formula	system	theory	remark	result
Nb-doped InGaZnO4 (R3m, 11.1% of Ga sites substituted, 1.4×10²¹ cm⁻³)	Ga and Zn on separate crystal planes, periodically arranged neutral dopants, cell fixed to the undoped r2SCAN one, site point group m, spin-orbit interaction omitted	LAK on r²SCAN geometries	not checked against measurements; another form is close in energy, and other methods may prefer it	M_tot per dopant 1.01 μB; local spin moment m_Nb 0.78 μB; mag. moment on the atoms bonded to Nb 0.05 μB
heavily Nb-doped ZnO (P6₃mc) at a doping level of 8.8×10²⁰ cm⁻³ (2.08% of Zn replaced)	periodic array of neutral dopants, at the undoped r2SCAN lattice, site symmetry m, no spin-orbit coupling	LAK on r²SCAN geometries	not checked against measurements; another form is close in energy, and other methods may prefer it	M_tot per dopant 1.21 μB; local spin moment m_Nb 0.91 μB; mag. moment on the atoms bonded to Nb 0.06 μB
molybdenum-doped In2O3 (Ia-3) with [Mo_In] = 1.9×10²¹ cm⁻³ (6.25% of that sublattice)	dopants: neutral and periodic, site neighbors: 6 O, lattice: undoped r2SCAN, site symmetry: -3, SOC: off	HSE06 on r²SCAN geometries	not checked against measurements; another form is close in energy, and other methods may prefer it	M_tot per dopant 3 μB; local spin moment m_Mo 2.52 μB; mag. moment on the atoms bonded to Mo 0.01 μB
InGaZnO4:Nb (R3m) at a doping concentration of 7.7×10²⁰ cm⁻³ (6.25% of Zn replaced)	crystalline, separate Ga and Zn layers, periodic dopants (q = 0), undoped r2SCAN cell, w/o SOC	r²SCAN	not checked against measurements; dopant states pin the Fermi level, so the carrier count is an estimate	M_tot per dopant 1.48 μB; local spin moment m_Nb 1.10 μB; mag. moment on the atoms bonded to Nb 0.03 μB